Computed values

crystal  symmetry  method  remark  result
tetragonal PtFeTi2Sb2  I-42d  HSE06 with spin–orbit coupling  -  intrinsic σ/τ along the a axis at 900 K 0.0013 ×10¹⁸ per Ω m s; intrinsic c-axis conductivity per unit relaxation time (σc/τ) at T = 900 K 0.00066 ×10¹⁸ per Ω m s
tetragonal BiOI  P4/nmm  HSE06 with spin–orbit coupling  -  intrinsic σ/τ along the a axis at 900 K 0.00022 ×10¹⁸ per Ω m s; intrinsic c-axis conductivity per unit relaxation time (σc/τ) at T = 900 K 1e-05 ×10¹⁸ per Ω m s
trigonal ordered W0.5Mo0.5Se2  P-3m1  HSE06 with spin–orbit coupling  -  intrinsic σ/τ along the a axis at 600 K 4.9e-05 ×10¹⁸ per Ω m s; intrinsic c-axis conductivity per unit relaxation time (σc/τ) at T = 600 K 5.8e-06 ×10¹⁸ per Ω m s; intrinsic c-axis conductivity per unit relaxation time (σc/τ) at T = 900 K 0.00060 ×10¹⁸ per Ω m s
rhombohedral Bi2Ge3S6  R3m  r2SCAN with spin–orbit coupling  The undoped crystal's own electrons and holes change the coefficient by 10 μV/K or more up to 10²¹ per cm³ at 300 K, up to 10²¹ at 600 K and up to 10²¹ at 900 K, and the second set's often at heavier doping and lower temperature too. Those values, of which some even have their sign reversed, hang on the overlap, and on giving electrons and holes the same relaxation time. r2SCAN can close a real gap. HSE06 gives these bands no gap  intrinsic c-axis conductivity per unit relaxation time (σc/τ) at T = 300 K 8.5 ×10¹⁸ per Ω m s; intrinsic c-axis conductivity per unit relaxation time (σc/τ) at T = 600 K 8.4 ×10¹⁸ per Ω m s; intrinsic c-axis conductivity per unit relaxation time (σc/τ) at T = 900 K 8.6 ×10¹⁸ per Ω m s
tetragonal ordered BeTe0.6Se0.4  I-4m2  r2SCAN with spin–orbit coupling  -  intrinsic σ/τ along the a axis at 900 K 1.5e-05 ×10¹⁸ per Ω m s; intrinsic c-axis conductivity per unit relaxation time (σc/τ) at T = 900 K 5e-06 ×10¹⁸ per Ω m s
trigonal Ga2Mg2S5  P-3m1  r2SCAN with spin–orbit coupling  -  relaxation-time-normalized electrical conductivity of the undoped crystal at 900 K 9.9e-05 ×10¹⁸ per Ω m s
trigonal Sb4SiTe7  P-3m1  r2SCAN with spin–orbit coupling  The undoped crystal's own electrons and holes change the coefficient by 10 μV/K or more up to 10¹⁸ per cm³ at 300 K, up to 10¹⁹ at 600 K and up to 10²⁰ at 900 K, and the second set's often at heavier doping and lower temperature too. Those values hang on the gap, and on giving electrons and holes the same relaxation time. r2SCAN usually makes a gap too narrow. HSE06 gives these bands a gap of 0.08 eV  relaxation-time-normalized electrical conductivity of the undoped crystal at 900 K 5.5 ×10¹⁸ per Ω m s